Calculated properties

Formula & Space group & System & Functional & Remark & Classical barrier for electron capture at charge state 0 (configuration-coordinate diagram) [eV] & Marcus electron-capture barrier, q = 0 [eV] \\
\hline
monoclinic HfO$_2$ & P2$_1$/c, no. 14 & point defect O$_\text{i}$, net spin moment: 0 μB for charge 0, 1 μB for charge -1 & DD-r²SCAN & a lower electronic state was found; one charge is never the lowest (negative U); one vibration describes it poorly; from an extrapolated curve; such barriers missed their lab check, and real ones can be far lower & 0.04 & 0.00 \\